First-principles data

A surface Ir atom (bonded to 9 Ir, and to N of the adsorbate; 0.1 Å above the adsorbate-free surface's top heavy atom) beside the adsorbed product of the step NMe2* → MeN=CH2* + H* (earlier: NMe2 is adsorbed alone) on clean Ir(111) (θ = 0.98 nm⁻²) was studied in r2SCAN+rVV10 (remark: the product may have lower forms), where its shortest bond length Ir-Ir equals 2.65 Å, its longest bond length Ir-Ir equals 2.77 Å and its bond length Ir-N (to the adsorbate) equals 2.08 Å.